Calculated properties

r2SCAN with spin–orbit coupling gives holes in the valence band of AlVO₄ (aluminum orthovanadate) (C222₁) a Seebeck coefficient at 600 K (doping 1e+18 per cm³) of 823 μV/K, a Seebeck coefficient at 600 K (doping 1e+19 per cm³) of 624 μV/K, a Seebeck coefficient at 600 K (doping 1e+20 per cm³) of 426 μV/K and a Seebeck coefficient at 600 K (doping 1e+21 per cm³) of 227 μV/K. HSE06 with spin–orbit coupling gives free carriers (electrons) in YGeF₇ (P2₁) a Seebeck coefficient at 600 K (doping 1e+18 per cm³) of -548 μV/K, a Seebeck coefficient at 600 K (doping 1e+19 per cm³) of -351 μV/K, a Seebeck coefficient at 600 K (doping 1e+20 per cm³) of -167 μV/K and a Seebeck coefficient at 600 K (doping 1e+21 per cm³) of -39 μV/K. HSE06 with spin–orbit coupling gives holes in the valence band of B1 zinc(II) selenide a Seebeck coefficient at 600 K (doping 1e+18 per cm³) of 48 μV/K, a Seebeck coefficient at 600 K (doping 1e+19 per cm³) of 50 μV/K, a Seebeck coefficient at 600 K (doping 1e+20 per cm³) of 66 μV/K and a Seebeck coefficient at 600 K (doping 1e+21 per cm³) of 114 μV/K. r2SCAN with spin–orbit coupling gives free carriers (electrons) in orthorhombic perovskite strontium plumbate (remark: The undoped crystal's own electrons and holes change the coefficient by 10 μV/K or more up to 10¹⁸ per cm³ at 900 K, and the second set's often at heavier doping and lower temperature too. Those values hang on the gap, and on giving electrons and holes the same relaxation time. r2SCAN usually makes a gap too narrow. HSE06 gives these bands a gap of 1.36 eV) a Seebeck coefficient at 600 K (doping 1e+18 per cm³) of -516 μV/K, a Seebeck coefficient at 600 K (doping 1e+19 per cm³) of -320 μV/K and a Seebeck coefficient at 600 K (doping 1e+20 per cm³) of -142 μV/K. HSE06 with spin–orbit coupling predicts that free carriers (electrons) in TeSe₃O (P1) has a Seebeck coefficient at 600 K (doping 1e+18 per cm³) of -714 μV/K, a Seebeck coefficient at 600 K (doping 1e+19 per cm³) of -516 μV/K, a Seebeck coefficient at 600 K (doping 1e+20 per cm³) of -319 μV/K and a Seebeck coefficient at 600 K (doping 1e+21 per cm³) of -128 μV/K. HSE06 with spin–orbit coupling predicts that free carriers (electrons) in monoclinic KYW has a Seebeck coefficient at 600 K (doping 1e+18 per cm³) of -774 μV/K, a Seebeck coefficient at 600 K (doping 1e+19 per cm³) of -575 μV/K, a Seebeck coefficient at 600 K (doping 1e+20 per cm³) of -377 μV/K and a Seebeck coefficient at 600 K (doping 1e+21 per cm³) of -179 μV/K. HSE06 with spin–orbit coupling predicts that free carriers (electrons) in BaAg₂GeTe₃S (P1) has a Seebeck coefficient at 600 K (doping 1e+18 per cm³) of -462 μV/K, a Seebeck coefficient at 600 K (doping 1e+19 per cm³) of -269 μV/K and a Seebeck coefficient at 600 K (doping 1e+20 per cm³) of -106 μV/K. HSE06 with spin–orbit coupling gives free carriers (electrons) in orthorhombic diarsenic pentoxide a Seebeck coefficient at 600 K (doping 1e+18 per cm³) of -466 μV/K, a Seebeck coefficient at 600 K (doping 1e+19 per cm³) of -271 μV/K and a Seebeck coefficient at 600 K (doping 1e+20 per cm³) of -105 μV/K. r2SCAN with spin–orbit coupling gives free carriers (electrons) in K₅AuP₂ (P6₃/mmc) (remark: The undoped crystal's own electrons and holes change the coefficient by 10 μV/K or more up to 10¹⁸ per cm³ at 900 K, and the second set's often at heavier doping and lower temperature too. Those values hang on the gap, and on giving electrons and holes the same relaxation time. r2SCAN usually makes a gap too narrow. HSE06 gives these bands a gap of 1.23 eV) a Seebeck coefficient at 600 K (doping 1e+18 per cm³) of -450 μV/K, a Seebeck coefficient at 600 K (doping 1e+19 per cm³) of -258 μV/K and a Seebeck coefficient at 600 K (doping 1e+20 per cm³) of -105 μV/K. HSE06 with spin–orbit coupling predicts that holes in ZnIn2TeSe3 (P1) has a Seebeck coefficient at 600 K (doping 1e+18 per cm³) of 532 μV/K, a Seebeck coefficient at 600 K (doping 1e+19 per cm³) of 337 μV/K, a Seebeck coefficient at 600 K (doping 1e+20 per cm³) of 170 μV/K and a Seebeck coefficient at 600 K (doping 1e+21 per cm³) of 77 μV/K. HSE06 with spin–orbit coupling predicts that holes in the valence band of ordered Cd₀.₇₅Zn₀.₂₅S (P4̄3m) has a Seebeck coefficient at 600 K (doping 1e+18 per cm³) of 696 μV/K, a Seebeck coefficient at 600 K (doping 1e+19 per cm³) of 498 μV/K, a Seebeck coefficient at 600 K (doping 1e+20 per cm³) of 303 μV/K and a Seebeck coefficient at 600 K (doping 1e+21 per cm³) of 130 μV/K. r2SCAN with spin–orbit coupling gives free carriers (electrons) in zinc blende gallium antimonide (remark: The undoped crystal's own electrons and holes change the coefficient by 10 μV/K or more up to 10¹⁸ per cm³ at 600 K and up to 10¹⁹ at 900 K, and the second set's often at heavier doping and lower temperature too. Those values hang on the gap, and on giving electrons and holes the same relaxation time. r2SCAN usually makes a gap too narrow. HSE06 gives these bands a gap of 0.66 eV) a Seebeck coefficient at 600 K (doping 1e+18 per cm³) of -361 μV/K, a Seebeck coefficient at 600 K (doping 1e+19 per cm³) of -266 μV/K and a Seebeck coefficient at 600 K (doping 1e+20 per cm³) of -140 μV/K. r2SCAN with spin–orbit coupling predicts that holes in the valence band of TlCdCl₃ (thallium cadmium chloride) (Pnma) has a Seebeck coefficient at 600 K (doping 1e+18 per cm³) of 657 μV/K, a Seebeck coefficient at 600 K (doping 1e+19 per cm³) of 459 μV/K, a Seebeck coefficient at 600 K (doping 1e+20 per cm³) of 260 μV/K and a Seebeck coefficient at 600 K (doping 1e+21 per cm³) of 74 μV/K. r2SCAN with spin–orbit coupling gives holes in the valence band of ZnS (zinc(II) sulfide) (P6₃mc) a Seebeck coefficient at 600 K (doping 1e+20 per cm³) of 285 μV/K. HSE06 with spin–orbit coupling predicts that holes in O1-NiO2 (P-3m1) has a Seebeck coefficient at 600 K (doping 1e+18 per cm³) of 799 μV/K, a Seebeck coefficient at 600 K (doping 1e+19 per cm³) of 600 μV/K and a Seebeck coefficient at 600 K (doping 1e+21 per cm³) of 207 μV/K. r2SCAN with spin–orbit coupling gives holes in the valence band of triclinic magnesium pyrovanadate (remark: The holes are so heavy that they may hop rather than move in bands, which the calculation assumes) a Seebeck coefficient at 600 K (doping 1e+18 per cm³) of 815 μV/K, a Seebeck coefficient at 600 K (doping 1e+19 per cm³) of 616 μV/K, a Seebeck coefficient at 600 K (doping 1e+20 per cm³) of 418 μV/K and a Seebeck coefficient at 600 K (doping 1e+21 per cm³) of 222 μV/K.